Calculated properties

compound	space group	system	method	remark	result
wurtzite gallium nitride	-	Ga-site Ag, [defect] = 1×10²⁰ cm⁻³, q = -2, ignoring scattering from mobile carriers	PBEsol (partly with r2SCAN force constants) + T-matrix and Boltzmann transport	the same calculation in r2SCAN missed its lab check on dopants that give free carriers; the defect's scattering is probably a little low	average rate of phonon scattering by defects at 1 THz from bond-stiffness changes alone 0.15 ns⁻¹; average rate of phonon scattering by defects at 1.5 THz from bond-stiffness changes alone 0.92 ns⁻¹; average rate of phonon scattering by defects at 2 THz from bond-stiffness changes alone 7.2 ns⁻¹; average rate of phonon scattering by defects at 3 THz from bond-stiffness changes alone 87 ns⁻¹; average rate of phonon scattering by defects at 4 THz from bond-stiffness changes alone 76 ns⁻¹; average rate of phonon scattering by defects at 6 THz from bond-stiffness changes alone 76 ns⁻¹
3C-SiC	F-43m	Ge on Si's site, neutral, 1e20 defects/cm³	HSE06 (partly with r2SCAN force constants) + T-matrix and Boltzmann transport	the same calculation in r2SCAN missed its lab check	average rate of phonon scattering by defects at 2 THz from bond-stiffness changes alone 0.0014 ns⁻¹; average rate of phonon scattering by defects at 3 THz from bond-stiffness changes alone 0.0097 ns⁻¹; average rate of phonon scattering by defects at 4 THz from bond-stiffness changes alone 0.047 ns⁻¹; average rate of phonon scattering by defects at 6 THz from bond-stiffness changes alone 0.52 ns⁻¹; average rate of phonon scattering by defects at 8 THz from bond-stiffness changes alone 4.5 ns⁻¹; average rate of phonon scattering by defects at 12 THz from bond-stiffness changes alone 5.6 ns⁻¹
substitutional F at the O site in a-InGaZnO with In:Ga:Zn = 3:1:2	-	charge -1, as a fluoride ion, with two electrons trapped near it, with F bonded to Ga at 1.98 Å, In at 2.23 Å	r2SCAN	a learned potential made the glass; in a larger cell the conduction band may take its electrons	harmonic frequency of the defect's highest localized mode with the host clamped 340 cm⁻¹; net Bader charge of that fluorine atom -0.81 e
amorphous Ga$_2$O$_3$ (a-Ga$_2$O$_3$)	-	O atom (bonded to 3 Ga; 3.51 Å from the defect) at interstitial H (charge -1; as a hydroxyl; nearest metals Ga at 2.4 Å, Ga at 2.4 Å, Ga at 2.8 Å, Ga at 3.2 Å and Ga at 3.4 Å)	r2SCAN	not checked against measurements; a learned potential made the glass; metals trap two of the electrons, and in HSE06 such forms are almost never as stable as charge +1; includes a lasting rearrangement of the glass; without the cell's charged background, about 0.2 eV higher per unit of positive charge; with the core hole its sign may differ	O 1s XPS binding energy shift (initial-state approximation) referenced to the mean of all O sites in the defect-free film 0.09 eV; initial-state oxygen 1s core-electron binding energy minus that of the same atom without the defect -0.32 eV
ordered Hf$_{0.5}$Zr$_{0.5}$O$_2$	Pc, No. 7	Zr vacancy, polar orthorhombic phase, Hf and Zr in alternate (001) planes, charge -3, spin 1/2, about C1 symmetry, nucleus: Hf with 7 O at 2.01 to 2.28 Å, 2.12 Å from the atom with the most spin	PBEsol on HSE06 geometries	this charge is never the stable one; the isotropic part lacks core polarization	¹⁷⁷Hf Fermi contact hyperfine interaction -19.4 MHz; axial hyperfine constant b of hafnium-177 with A∥ = a + 2b -0.61 MHz
the aqueous cleavage of the Si-O bond of SiF3-OSiH3 (a cluster model of SiO2) by water (helped by ethylenediamine)	-	3 further explicit waters, etchant at 1 mol/L, associative path	r2SCAN-D4/SMD//B3LYP-D4	this method missed its lab check	Gibbs free energy of the reactant complex relative to the separated reactants at 25 °C 28.3 kJ mol⁻¹; G(first intermediate, adduct) − G(separated reactants) at 25 °C -57.9 kJ mol⁻¹; free energy of the second transition state (Si–O bond formation and hydrogen transfer) with respect to the isolated reactants at 25 °C -14.3 kJ mol⁻¹; Gibbs energy ΔG of the 2nd intermediate (addition complex) relative to the infinitely separated reactants at 25 °C -48.4 kJ mol⁻¹; Gibbs energy of the third activated complex (breaking of the Si-O bond and transfer of H) minus that of the separated reactants at 25 °C -16.2 kJ mol⁻¹; G$_{rel}$ of the product complex (25 °C, reference: infinitely separated reactants) -58.9 kJ mol⁻¹
elementary step WOBr3* + * → WBr3* + O* on W(110)	-	-	harmonic transition-state theory on RPBE//rev-vdW-DF2	a bond is so stretched that an adsorbate may be little more than its pieces; the barrier may be far too high, as the path may not begin at the reactant's lowest pose; no saddle, as the path falls straight to the products; a reactant or product has no intact minimum; further bonds break past the saddle	log10(k$_f$/s⁻¹) at 200 °C 6.5; log10(k$_f$/s⁻¹) at 300 °C 7.6; log10(k$_f$/s⁻¹) at 400 °C 8.3
amorphous gallium-zinc oxide (2:1 Ga:Zn)	-	O atom (bonded to 2 Ga and 2 Zn; 3.51 Å from the defect) at an O vacancy holding one H (charge -1; as H on metal; the missing O was bonded to 2 Ga and 2 Zn; nearest metals Ga at 1.1 Å, Ga at 1.7 Å, Zn at 2.5 Å, Ga at 3.2 Å and Zn at 3.4 Å)	HSE06 on r2SCAN geometries	such values missed their lab check; a learned potential made the glass; metals trap two of the electrons, and in HSE06 such forms are almost never as stable as charge +1; includes a lasting rearrangement of the glass; the sign means little, as η is near 1	C_Q (e²qQ/h) of ¹⁷O -2.51 MHz
the aqueous equilibrium [Fe(C3H4N2)(H2O)5]³⁺ ⇌ [Fe(C3H4N2)(OH)(H2O)4]²⁺ + H⁺	-	ligand, in any protonation state: imidazole	LC-ωPBE-D3(BJ)/SMD//B3LYP-D4 with no outer waters and a literature proton hydration energy	the same calculation in ωB97M-V/SMD missed its lab check; the method's mean absolute error on like measurements is 4.1 log units	acid ionization constant (pK_a) at 25 °C -5.5
Si-doped monoclinic Hf$_{0.5}$Zr$_{0.5}$O$_2$ (P21/c) with 6.25% of cation sites substituted	-	coherent with the (001) plane of the polar phase at -2% biaxial strain, in its own most stable orientation, one SQS supercell (Hf$_{15}$Zr$_{15}$Si$_2$O$_{64}$)	r2SCAN+rVV10	not checked against measurements; the monoclinic phase is strongly distorted	average clamped static dielectric constant 19.4; out-of-plane static permittivity at fixed strain, long axis along the film normal and twofold axis in plane 17.3; average ion-clamped dielectric constant ε$_∞$ 4.64; smallest principal component of the clamped static dielectric tensor 16.4; intermediate principal component of the static permittivity tensor (clamped) 18.5; ε$_{max}$^S (static, largest principal value) 23.5
bare RuAl (110) substrate	-	C atom (bonded to H, 2 C and Ru; C-C 1.44 to 1.46 Å, C-Ru 2.12 Å; one of 2 alike) of intact adsorbed Ru(EtCp)2, areal coverage of 1.00 per square nanometer	RPBE ΔSCF on r2SCAN+rVV10 geometries	not checked against measurements; partly dissociated, with a bond stretched by over 18%; at best metastable, as a reacted form is lower	ΔE$_B$(C 1s) after adding the work function Φ of the adsorbate-free surface, relative to C bound to H, 2 C and Ru in gaseous (EtCp)2Ru (1.43, 1.43 and 2.18 Å from its non-H neighbors) -0.96 eV
cobalt	P6$_3$/mmc, No. 194	free-standing 0.58 nm diameter [0001] nanowire, 10 atoms per unit cell	RPBE on rescaled PBEsol geometries	a lower magnetic state may have been missed	density of states at the Fermi level 1.40 states/(eV atom)
bare NiSi(010), in the setting Pnma, whose b is the shortest axis	-	F atom (in F3S; bonded to S; one of 3 alike) of reacted SF6 (split into F3S (on Ni) and 3 × F (on Si)), coverage 0.89 per nm²	RPBE ΔSCF on r2SCAN+rVV10 geometries	its lab check passed, but had no case like this; the thin slab distorts; the surface is metastable, as it has a lower form; other products may be lower	E$_B$(F 1s) (E$_F$ = 0, calibrated to one experimental line) 686.35 eV
unsupported (101) nanosheet comprising 5 cationic layers of t-ZrO$_2$ (P42/nmc)	-	indexed to lattice parameters 3.6, 3.6 and 5.2 Å, peroxo groups on both faces, from 1 added O per 45 Å² cell on each	r2SCAN+rVV10	not checked against measurements	surface energy (mean of both faces, relative to the crystal and free O2 at 0 K) 1.4 J/m^2; energy with respect to the bulk monoclinic (P21/c) phase and isolated O$_2$ at 0 K 469.1 meV per cation; bulk energy difference ΔE, parent phase minus monoclinic (P21/c) phase 60.9 meV per cation; surface peroxide formation energy E$_f$ per extra O atom (bare slab reference, O$_2$ reservoir, negative if favorable) -0.064 eV; absolute electrostatic potential energy difference between the vacuum regions on either side of the slab 0.00 eV; ionisation energy change ΔIE from the bare film (bulk band-edge reference, two-face average) 0.61 eV
conversion of [TaO(OH)$_3$(H$_2$O)$_2$] to [Ta(C$_2$H$_3$O$_2$)(OH)$_4$(H$_2$O)] in water with uptake of C$_2$H$_4$O$_2$ and release of H$_2$O	-	ligand, in any protonation state: acetate	ωB97M-V/SMD//B3LYP-D4 with no outer waters	not checked against measurements, and ωB97M-V/SMD's mean absolute error on binding constants is 8.1 log units	log K$_{eq}$ at 25 °C 4.5; standard Gibbs free energy change for the reaction at 25 °C -25.5 kJ mol⁻¹
tungsten carbide	P$\bar{6}$m2, No. 187	free-standing 1.06 nm diameter [0001] nanowire, modeled as a periodic W$_{12}$C$_{12}$ cell of 24 atoms	PBEsol on rescaled r2SCAN geometries	this method missed its lab check on elements' work functions	work function 5.13 eV
alpha-alumina	R$\bar{3}$c, No. 167	interstitial Mg atom, charge state +2, free-carrier scattering neglected, defect concentration 1 × 10²⁰ cm⁻³, T = 300 K, RTA	r2SCAN + T-matrix and Boltzmann transport	this method missed its lab check on dopants that give free carriers; the defect's scattering is probably a little low	frequency up to which the spectral thermal conductivity integrates to 50% of κ$_{lat}$ 4.2 THz; phonon mean free path at 50% cumulative thermal conductivity 68 nm
(100)-oriented Si$_{0.5}$Ge$_{0.5}$ in the 2×1 dimer reconstruction with one chemisorbed H at every dimer atom	-	C atom (in C2H5O; bonded to 3 H and C) of reacted MeCHO (turned into C2H5O (with H from the slab, on Si)), areal coverage of 0.82 per square nanometer	HSE06 ΔSCF on r2SCAN+rVV10 geometries	one random arrangement of the alloy; other products may be lower	C 1s XPS peak position on a binding-energy scale zeroed at the adsorbate-free surface's vacuum level and calibrated with one measured line 289.63 eV
gas-phase ion-pair formation e⁻ + Si(OH)2(OEt)2 → Si(OH)2(OEt)⁺ + OEt⁻ + e⁻	-	-	r2SCAN-D4//ωB97X-D3(BJ)	not checked against measurements	thermochemical threshold at 0 K 9.92 eV
beta-silicon nitride	P6$_3$/m, No. 176	Si-site Zr, overall spin moment 1 μB when the defect charge is -1, 0 μB when it is -2	HSE06 + one-dimensional multiphonon theory	such values missed their lab check badly, and real capture can be far faster	electron capture cross-section σ$_n$ at 300 K via direct multiphonon emission, defect charge q = -1 before capture 1.3e-17 cm²; electron capture cross-section σ$_n$ at 150 K via direct multiphonon emission, defect charge q = -1 before capture 1.4e-18 cm²; electron capture cross-section σ$_n$ at 450 K via direct multiphonon emission, defect charge q = -1 before capture 4e-17 cm²; direct multiphonon rate coefficient for electron capture at T = 300 K into the defect with initial charge q = -1 1.8e-10 cm³/s; E$_σ$ for electron capture near 300 K, initial charge state q = -1 0.08 eV
CaRh$_2$Ge$_2$	I4/mmm, No. 139	-	LAK	not checked against measurements	(ρ₀λ)_a, constant mean free path 21.6 ×10⁻¹⁶ Ω m²; ρλ along the c axis at constant λ 14.2 ×10⁻¹⁶ Ω m²; (ρ₀λ)_avg, average over transport directions, constant mean free path 18.4 ×10⁻¹⁶ Ω m²
C at 8 atoms per nm² sandwiched by CsCl-type RhAl(110) on either side	-	layers listed bottom to top, close-packed directions aligned	LAK + Landauer transport	the same calculation in r2SCAN missed its lab check on sharp joins of pure metals; an idealized interface	specific resistance 2.01 fΩ m²; mean probability of electron backscattering at the interface 44.7 %; Landauer conductance per unit area 0.2227 ×10¹⁵ S/m²
NiAl(110) with 1.1 F per nm² on the terrace	-	etch step *AlF2 + *F → AlF3(g) (the Al is an adatom, and takes F from the terrace), surface unit cell of 0.92 nm²	RPBE//r2SCAN+rVV10	not checked against measurements; another form of the site takes a further ligand with no barrier	reaction energy with the separated products as the final state 0.48 eV; energy of reaction to the adsorbed products, desorption energy not included -0.18 eV; E(adsorbed product, lowest form found) − E(reactant state) -0.67 eV
ZrTi2O	Cmmm	r2SCAN structure, axes c < a < b	r2SCAN + SOC	-	areal ballistic conductance for transport normal to the (111) plane 0.473 ×10¹⁵ S/m²
gaseous VBr4⁺	-	singlet, cation of: vanadium tetrabromide	ωB97X-D3(BJ)	-	Hirshfeld charge of the vanadium atom 0.30 e; q$_{Hirshfeld}$ per Br atom 0.17 e
(212) twin interface in C11b WSi$_2$	-	-	PBEsol + SOC + Landauer transport	the same calculation in r2SCAN missed its lab check on pure metals' clean boundaries; sensitive to the cell, as the crystal has few channels	specific resistance 14.1 fΩ m²; mean probability of electron backscattering at the interface 67.6 %; Landauer conductance per unit area 0.04777 ×10¹⁵ S/m²
reaction of the OH⁻ anion with Si(NH$_2$)$_3$–NHCH$_3$ (model compound for SiCN) that cleaves the Si–N linkage in water	-	explicit solvation by 3 further H2O, 1 mol dm⁻³ etchant, by an associative mechanism	B3LYP-D4/C-PCM	this method missed its lab check; ωB97M-V's Si-N barriers are far below those from measured etch rates	free-energy increase ΔG at 25 °C between the two states identified by ωB97M-V as setting the barrier 82.8 kJ mol⁻¹
wurtzite AlN with Be on 4.17% of the cation sites and Hf on 4.17% of the cation sites	-	stress-free, one quasi-random Al44Be2Hf2N48 cell	LDA	not checked against measurements	lattice parameter a 3.100 Å; c-axis length 4.935 Å
CH$_3$CO* dissociation into CH$_3$* and CO* on Mo(110)	-	-	optB88-vdW//rev-vdW-DF2	the same calculation in rev-vdW-DF2 missed its lab check	forward barrier E$_a$,fwd, referenced to the adsorbed reactant 1.39 eV
low-density non-crystalline InGaZnO$_4$ (mass density 4.75 g/cm³)	-	In atom (neighbours O at 2.02, 2.07, 2.12, 2.19 and 2.35 Å; nearest metal Zn at 3.11 Å; 3.92 Å from the defect) at an O vacancy (charge +1; the missing O was bonded to 1 In, 2 Ga and 1 Zn; nearest metals Ga at 1.9 Å, Ga at 2.1 Å, In at 2.3 Å, Zn at 2.5 Å and Ga at 2.9 Å)	HSE06 on r2SCAN geometries	not checked against measurements; a learned potential made the glass; this method's Ga and In couplings were 30 to 70% too small in two measured radicals; the isotropic part lacks core polarization; this form is never the stable one in HSE06	isotropic ¹¹⁵In HFCC 153 MHz; smallest-magnitude principal value of the ¹¹⁵In hyperfine tensor 151 MHz; intermediate-magnitude principal value of the ¹¹⁵In hyperfine tensor 151 MHz; ¹¹⁵In A-tensor principal value (largest by absolute value) 156 MHz
tetragonal (P42/nmc) ZrO2 with Lu on 3.12% of the cation sites and Nb on 3.12% of the cation sites	-	stress-free, one quasi-random Zr30LuNbO64 cell	HSE06	not checked against measurements	theoretical energy gap (counting any defect levels) 5.1 eV
wurtzite AlN	P63mc	vacancy of Al next to a vacancy of N, charge -1, spin 1/2, about Cs symmetry, nucleus: Al with 4 N at 1.85 to 1.91 Å, 3.03 Å from the atom with the most spin, mean of 2 alike	r2SCAN on HSE06 geometries	-	aluminum-27 nuclear quadrupole coupling eQV_zz/h -3.31 MHz; site spin magnetisation (Voronoi-cell integration) 0.005 electrons